{"compound": "Al(CH3CH(CH2)CH3)(MeCp) adsorbed on Al/Sc-terminated Al3Sc(111)", "method": "RPBE//rev-vdW-DF2", "remark": "the same calculation in rev-vdW-DF2 missed its lab check; some starts fell apart, so it may be short-lived", "formation energy (reference species: Al(s), CH4(g), H2(g)) [eV]": 10.43}
{"compound": "CH2CCC on Ni/Si-terminated NiSi(111)", "method": "RPBE//rev-vdW-DF2", "remark": "the same calculation in rev-vdW-DF2 missed its lab check", "E_f (vs. CH4(g), H2(g)) [eV]": 6.37}